DFT results

## the second transition state in the aqueous cleavage of the Si-N bond of Si(OH)3-NH2 (a cluster model of silicon nitride) by H2F3⁻, 3 further explicit waters, etchant at 1 mol/L, associative path; at this point: Si-N breaks
B3LYP-D4/C-PCM results
Si-N distance (bond to the leaving group): 2.752 Å
magnitude of the imaginary frequency: 103 cm-1

## gaseous CoCp(NH3), name: ammine(cyclopentadienyl)cobalt
r²SCAN-D4//ωB97X-D3(BJ) results
remark: not checked against measurements
vertical ionization energy: 5.82 eV
adiabatic ionization energy: 5.83 eV

## amorphous In-Ga-Zn oxide (In:Ga:Zn = 5:1:6), Zn atom (neighbours O at 1.92, 1.94, 1.97 and 2.03 Å; nearest metal Zn at 2.89 Å; 2.39 Å from the defect) at interstitial H (charge +1; as a hydroxyl; nearest metals Zn at 2.4 Å, Zn at 2.6 Å, In at 2.7 Å, In at 2.9 Å and Zn at 3.0 Å)
LAK on r²SCAN geometries results
remark: such values missed their lab check; a learned potential made the glass
quadrupole coupling C_Q of ⁶⁷Zn: 13.5 MHz
field-gradient asymmetry η: 0.75

## the reaction TiCp(NH)Cl* → TiCpNCl* + H* on N/Ti-terminated TiN(100)
r²SCAN+rVV10//rev-vdW-DF2 results
remark: the same calculation in rev-vdW-DF2 missed its lab check
activation barrier from the adsorbed reactant: 1.51 eV

## bare Pnma-NiSi(010) (shortest cell edge along b), O atom (bonded to 2 Si of the surface; one of 2 alike) of reacted O2 (split into 2 × O (on Si)), surface coverage 0.89 nm⁻²
r²SCAN ΔSCF on r²SCAN+rVV10 geometries results
remark: its lab check passed, but had no case like this; the thin slab distorts; the surface is metastable, as it has a lower form; other products may be lower
core-level O 1s binding energy (from the Fermi level, calibrated to one measured line): 530.40 eV

## the gas-phase dissociative ionization e⁻ + Ni(CO)2(thf) → Ni(CO)(thf) + CO⁺ + 2 e⁻, thf: tetrahydrofuran
ωB97M-V//ωB97X-D3(BJ) results
remark: not checked against measurements
thermochemical threshold energy at 0 K: 15.35 eV

## B2H6 on Ir(111) precovered with 0.25 ML O in fcc sites, (2×2) cell, molecular adsorbate, areal density 0.98 nm⁻²
rev-vdW-DF2 results
remark: at best metastable, as a reacted form is lower in r2SCAN+rVV10
shortest bond from adsorbate H to surface Ir: 1.64 Å

## Ga2O3 (amorphous), O atom (bonded to 3 Ga at 1.85 to 1.92 Å) (the higher in coupling of 2 such), undefected host, quenched structure no. 4
r²SCAN results
remark: such values missed their lab check; a learned potential made the glass
quadrupole coupling C_Q of ¹⁷O: 6.39 MHz
field-gradient asymmetry η: 0.47